Computed values

We ran r²SCAN on Li impurity at the Σ5 (310)[001] symmetric tilt grain boundary in face-centered cubic Cu (Cu substitutional site, 2.1 Å off the boundary plane, 1 solute/0.81 nm²) (remark: this method missed its lab check) and found that its segregation energy from a substitutional site in bulk Cu (negative if bound) is -0.04 eV.